Calculated properties

Within DFT-r2SCAN, KGaSe2 in I-42d (+0.8% biaxial strain in the (001) plane) is found to have a (001) out-of-plane strain of -1.214 %.
Ag6InSi in P4/mmm (biaxially strained by +1% in the (001) plane) was studied in DFT-r2SCAN, where its (001) out-of-plane strain equals -1.368 %.
Within DFT-PBE, Ba4PbTi5O15 in P4/mmm (biaxially strained by +1.5% in the (001) plane) is found to have a (001) out-of-plane strain of -1.059 %.
Within DFT-PBEsol, chalcopyrite CuInSe2 in I-42d (+1.5% biaxial strain in the (001) plane) is found to have a (001) out-of-plane strain of -2.022 %.